DFT results

Within r²SCAN, Hf5Nb3 [Pmmn] is found to have a formation energy of 0.0 eV per atom.

Within r²SCAN, monoclinic Sr$_{2}$AlS$_{3}$ [P2/c] is found to have a formation energy of -1.9 eV per atom.